First-principles data

crystal	case	theory	remark	ΔP_min, lowest principal value of the transition-state elastic dipole tensor less the orientational average of the ground-state one (P > 0 for expansion) [eV]	second-largest eigenvalue of the migration dipole tensor P_sad − ⟨Pgs⟩, ground state averaged over its orientations, positive sign for dilation [eV]	largest principal value of the saddle-point elastic dipole tensor relative to the orientationally averaged ground-state dipole tensor (positive for lattice expansion) [eV]
cubic boron arsenide	antimony diffusing interstitially, path: the lowest for long-range travel, charge +1	DFT (PBEsol)	not checked against measurements	-13.3	-8.9	14.6